When orthorhombic O6Ru2Y (space group Pbcn, No. 60) is calculated with DFT (r2SCAN), the theoretical density is 6.23 g/cm³, the cohesive energy E_c is 5.66 eV per atom and the Fermi-level density of states is 0.172 per eV per atom. When orthorhombic trifluorophosphine (PF3) (space group P212121, No. 19) is calculated with r2SCAN+rVV10, the theoretical density is 2.33 g/cm³ and the cohesive energy E_c is 4.06 eV per atom. We ran DFT (r2SCAN) on Co3Ni6Pd2H5 (space group P-3m1) and found that its theoretical density is 9.08 g/cm³, its ΔE vs. competing phases is 83 meV/atom, its cohesive energy E_c is 3.83 eV per atom and its Fermi-level density of states is 0.71 per eV per atom. When orthorhombic Mn2S5SiZn (space group C2221, No. 20) is calculated with r2SCAN+rVV10, the theoretical density is 3.18 g/cm³, the ΔE vs. competing phases is 28 meV/atom and the cohesive energy E_c is 4.15 eV per atom. When orthorhombic As2O5PtSr (space group Pmmn, No. 59) is calculated with DFT (r2SCAN), the theoretical density is 6.05 g/cm³, the ΔE vs. competing phases is 125 meV/atom and the cohesive energy E_c is 4.68 eV per atom. We ran DFT (r2SCAN) on triclinic BiS4Te (space group P-1, No. 2) and found that its theoretical density is 4.06 g/cm³, its ΔE vs. competing phases is 41 meV/atom and its cohesive energy E_c is 2.87 eV per atom. We ran r2SCAN+rVV10 on monoclinic BiFNiO2 (space group Cc, No. 9) and found that its theoretical density is 8.31 g/cm³, its ΔE vs. competing phases is 93 meV/atom and its cohesive energy E_c is 4.41 eV per atom. When rhombohedral La2O5Sr2 (space group R-3m, No. 166) is calculated with DFT (r2SCAN), the theoretical density is 5.77 g/cm³, the ΔE vs. competing phases is 29 meV/atom and the cohesive energy E_c is 6.19 eV per atom. We ran DFT (r2SCAN) on LiMgP (space group P63mc) and found that its theoretical density is 1.91 g/cm³, its ΔE vs. competing phases is 102 meV/atom and its cohesive energy E_c is 3.03 eV per atom. We ran r2SCAN+rVV10 on tetragonal As4CdGe2Zn (space group I-42m, No. 121) and found that its theoretical density is 5.47 g/cm³, its ΔE vs. competing phases is 56 meV/atom, its cohesive energy E_c is 3.04 eV per atom and its Fermi-level density of states is 0.05 per eV per atom. We ran DFT (r2SCAN) on tetragonal Fe6Pd (space group P4/nmm, No. 129) and found that its theoretical density is 8.52 g/cm³, its ΔE vs. competing phases is 0 meV/atom, its cohesive energy E_c is 4.62 eV per atom and its Fermi-level density of states is 0.66 per eV per atom. When trigonal MoNbS5Zr (space group P3, No. 143) is calculated with r2SCAN+rVV10, the theoretical density is 4.75 g/cm³, the ΔE vs. competing phases is 61 meV/atom, the cohesive energy E_c is 5.60 eV per atom and the Fermi-level density of states is 0.26 per eV per atom.